At the LDA level, BaSrNiAsO$_{6}$ (F$\bar{4}$3m) (+1% uniaxial strain along [001]) (remark: doubtful) shows a D(E) averaged from about 0.2 eV below to about 0.2 eV above E$_{F}$ of 0.466 states/eV per atom.

At the GGA-PBEsol level, Mn$_{2}$ZnAl (P4/mmm) (+0.8% uniaxial strain along [001]) shows a D(E) averaged from about 0.2 eV below to about 0.2 eV above E$_{F}$ of 0.685 states/eV per atom, a mean Fermi speed of 3.743 10⁵ m/s, an electron spin polarization in an energy window around E$_{F}$ of -45.84 %, a maximum site-projected spin moment of 2.463 μ_B, a strain energy of 0.143 meV/atom and a uniaxial stress (+ tensile, − compressive) of 0.847 GPa.

At the r²SCAN level, TiVP$_{2}$ (Imm2) shows a D(E) averaged from about 0.2 eV below to about 0.2 eV above E$_{F}$ of 0.557 states/eV per atom, a mean Fermi speed of 2.119 10⁵ m/s, an electron spin polarization in an energy window around E$_{F}$ of -40.35 % and a maximum site-projected spin moment of 0.601 μ_B.

At the PBE+D3(BJ) level, Hf$_{2}$ZrSe$_{3}$Te$_{3}$ (P3m1) (-0.5% biaxial strain in the (0001) plane) shows a D(E) averaged from about 0.2 eV below to about 0.2 eV above E$_{F}$ of 0.251 states/eV per atom, a strain energy of 0.517 meV/atom and a mean in-plane stress σ$_{∥}$ (positive = tensile) of -0.500 GPa.